Calculated properties

K2CuNbS4 (Fddd) by r2SCAN meta-GGA → ρ 2.84 g/cm3, E_compound − E_competing phases -4 meV/atom, energy of cohesion 4.21 eV/atom
ZrMnIr2 (Pmmm) by r2SCAN meta-GGA → formation enthalpy -0.72 eV/atom
NiTi4N3 (P63/mmc) by DFT (PBE) → ρ 5.62 g/cm3, E_compound − E_competing phases 59 meV/atom, energy of cohesion 6.57 eV/atom, density of states at the Fermi energy 0.74 per eV per atom
Ti4N5 (P-1) by r2SCAN meta-GGA → magnetic moment 0.00 Bohr magnetons per atom
Rb2O3(ClO4) (Imm2) by r2SCAN meta-GGA (remark: the magnetic order is undecided) → largest local moment 0.31 μ_B, magnetisation μ0M 0.07 T, FM stabilisation energy against the most favourable competing order 0.0 meV per magnetic atom
Li2GeC3Br4 (P3m1) by HSE06 hybrid DFT → calculated VBM–CBM gap 0.00 eV
LuPdPb (P63mc) by r2SCAN meta-GGA → calculated VBM–CBM gap 0.00 eV
Ag2HgSI2 (C2221) by r2SCAN meta-GGA → formation enthalpy -0.28 eV/atom
LiLa(CN2)2 (C2/c) by r2SCAN meta-GGA → cell volume per atom 12.4 Å³ per atom
cubic Rb2TeI6 by r²SCAN+rVV10 → magnetic moment 0.00 Bohr magnetons per atom
Gd2OSe2 (Pnma) by r2SCAN meta-GGA → magnetic moment 0.00 Bohr magnetons per atom
AgInSi2As4 (I-4) by DD-r²SCANH with spin-orbit coupling → minimum direct energy gap less the fundamental gap with the dielectric-dependent hybrid DD-r²SCANH 0.00 eV
Li3Be2B4 (C2/m) by DFT (PBE) → elastic shear modulus 57 GPa, modulus of elasticity in tension 133 GPa
W3Se2S4 (Cmcm) by HSE06 hybrid DFT → calculated VBM–CBM gap 1.42 eV
CaIr2Ge2 (I4/mmm) by r2SCAN meta-GGA → compression modulus 131 GPa
Li6SmRh (P4mm) by the free ion's multiplets → effective paramagnetic moment μ_eff of the isolated f-electron ion at 300 K 1.6 μ_B
MgFeGe (P4/nmm) by r²SCAN+rVV10 → largest local moment 2.68 μ_B, magnetisation μ0M 0.61 T, abs((N_↑ − N_↓)/(N_↑ + N_↓)) at EF 8 %, FM stabilisation energy against the most favourable competing order 7 meV per magnetic atom
KNa3SiO4 (P-1) by r2SCAN meta-GGA → magnetic moment 0.00 Bohr magnetons per atom
β-Ag2HgI4 by DFT (PBE) → magnetic moment 0.00 Bohr magnetons per atom
SrRuSbO6 (P312) by r2SCAN meta-GGA → cell volume per atom 14.2 Å³ per atom
RbMnSe2 (I-4m2) by r²SCAN+rVV10 → largest local moment 3.92 μ_B, magnetisation μ0M 0.42 T, abs((N_↑ − N_↓)/(N_↑ + N_↓)) at EF 100 %, FM stabilisation energy against the most favourable competing order 24 meV per magnetic atom
Sr2FeRuO6 (P4/mbm) by r2SCAN meta-GGA (remark: the magnetic order is undecided) → largest local moment 3.47 μ_B, magnetisation μ0M 0.69 T, abs((N_↑ − N_↓)/(N_↑ + N_↓)) at EF 38 %, FM stabilisation energy against the most favourable competing order 2 meV per magnetic atom
B4H4S6 (P1) by r²SCAN+D4 → cell volume per atom 17.7 Å³ per atom
FeSeBr7 (Pc) by r²SCAN+rVV10 → magnetic moment 0.00 Bohr magnetons per atom